Calculated properties

Calculations on tetragonal Cs2AgGeBr5Cl (I4mm, #107) (using the Cs2AgPbBr5Cl cell parameters) with r2SCAN yield a mean distance to the nearest neighbour of 2.925 Å and a mean distance from the Ge site to its 6 nearest neighbours of 2.691 Å.
With PBEsol, we obtain for tetragonal ScIrNiGe2 (I-4m2, #119) (using the ScCoNiGe2 cell parameters) a mean distance to the nearest neighbour of 2.431 Å and a mean distance from the Ir site to its 4 nearest neighbours of 2.340 Å.
With r2SCAN, we obtain for hexagonal TaN (P63/mmc, #194) (using the HfN cell parameters) a mean distance to the nearest neighbour of 2.259 Å and a mean distance from the Ta site to its 6 nearest neighbours of 2.259 Å.
With r2SCAN, we obtain for monoclinic Ti8CdCu3 (C2/m, #12) (ε = +2.4% along [001], all other strain components zero) a mean distance to the nearest neighbour of 2.762 Å, a shortest distance from Ti to its first shell of neighbours of 2.752 Å and a longest distance from Ti to its first shell of neighbours of 3.041 Å.